formula  space group  theory  remark  mixing energy relative to YCd4SbO4 and YCd4SbS4 in the P4/mmm structure [meV per atom]
YCd4SbS3O  Pmmm  PBE  doubtful: the cell and its end members may not have kept one structure  47.41